Simulation summary

bare Ru(0001) versus amorphous SiO2 with 4.1 OH per nm², initial uptake of pentakis(dimethylamido)tantalum after the inhibitor acetylacetone (enol) (100 Pa; a layer with a one-molecule gap in each cell wherever it stays), precursor at 10 Pa by transition-state theory on optB88-vdW//r2SCAN+rVV10 (no better than guessing on published processes) (remark: r2SCAN+rVV10 missed its lab check on sticking probabilities; first steps on ideal surfaces, not a film's selectivity; one patch of a glass that a learned potential made; the slab has a lower form; this approach missed its lab check on selectivity) -> log10 of the ratio of the uptake rate on Ru(0001) to that on SiO₂ at 150 °C -1.8, log10 of the ratio of the uptake rate on Ru(0001) to that on SiO₂ at 250 °C -3.5, log10 of the ratio of the uptake rate on Ru(0001) to that on SiO₂ at 350 °C -4.6